DD-RSH-CAM with spin-orbit coupling gives NaIO3 [Pnma] a calculated band gap of 6.8 eV.
r²SCAN predicts that KBa3Sn5SbO16 [P21/m] has a calculated band gap of 2.9 eV.
HSE predicts that Cs2PtIr2Te6 [P-31m] has a calculated band gap of 1.2 eV.
HSE predicts that BaMgSn2Te2O12 [P312] has a calculated band gap of 4.3 eV.
HSE predicts that ScSiS₃ [R-3] has a calculated band gap of 2.0 eV.
r²SCAN0 gives NaHoF₄ [I4/mcm] (remark: 4f levels left out) a calculated band gap of 10.5 eV.
r²SCAN gives C15 LaOs₂ [Fd-3m] a calculated band gap of 0.0 eV. Measurements on it find a band gap of 0 eV (C15, a metal, no gap).
r²SCAN+rVV10 predicts that CaPbSe2 [P4/mmm] has a calculated band gap of 0.9 eV.
r²SCAN gives MgCd₂ZnSb₄ [Pc] a calculated band gap of 0.4 eV.
TASK gives wurtzite MgO [P6₃mc] a calculated band gap of 5.9 eV. In experiments on MgO (rocksalt, Fm-3m), the band gap is 7.5 eV (approximate value).
r²SCANh predicts that La2WO6 [P31c] has a calculated band gap of 4.4 eV.
HSE gives KBaTiNbO₆ [Pm] a calculated band gap of 3.7 eV.
rev-vdW-DF2 gives Ge3As2Te6 [C2/m] a calculated band gap of 0.3 eV.
an optimally tuned hybrid predicts that Sm3Si6N11 [P4bm] (remark: 4f levels left out) has a calculated band gap of 4.7 eV.
HSE gives SiTeSe [I2₁2₁2₁] a calculated band gap of 2.0 eV.
HSE predicts that Be₂SiS₄ [I-4] has a calculated band gap of 3.5 eV.